Compound & Space group & Functional & Remark & Result \\
\hline
monoclinic La$_{3}$Y$_{2}$Si$_{5}$ & C2/m & DFT-r2SCAN & the magnetic order is undecided & maximum local magnetic moment 0.08 μB; magnetisation μ$_{0M}$ 0.03 T; modulus of the electron spin polarization P(E$_{F}$) 4 % \\
BiNbSb2Te6 & C2/m & r2SCAN+rVV10 & the magnetic order is undecided & maximum local magnetic moment 1.42 μB; magnetisation μ$_{0M}$ 0.07 T; modulus of the electron spin polarization P(E$_{F}$) 100 %; energetic preference for ferromagnetism over the lowest-lying alternative ordering 3 meV per magnetic atom \\
orthorhombic NiFeO(PO$_{4}$) & Pnma & r2SCAN+U & - & maximum local magnetic moment 3.90 μB; magnetisation μ$_{0M}$ 0.00 T; energetic preference for ferromagnetism over the lowest-lying alternative ordering -69 meV per magnetic atom \\
orthorhombic Rb$_{3}$CoO$_{2}$ & Pnma & DFT-r2SCAN & - & maximum local magnetic moment 1.67 μB; magnetisation μ$_{0M}$ 0.00 T \\